Simulation summary

Within HSE, Ge on Al's site next to a vacancy of Al in wurtzite AlN (P63mc) (charge 0, spin 1, about C1 symmetry, nucleus: N with 3 Al at 1.87 to 1.88 Å, with the most spin) is found to have a ¹⁴N A-tensor eigenvalue of smallest magnitude of -3.17 MHz, a principal component of A(¹⁴N) with the second-largest magnitude of -3.42 MHz, a largest-magnitude principal value of the ¹⁴N hyperfine tensor of 51.7 MHz and a core-polarization contribution to the ¹⁴N isotropic hyperfine coupling constant of -18.2 MHz.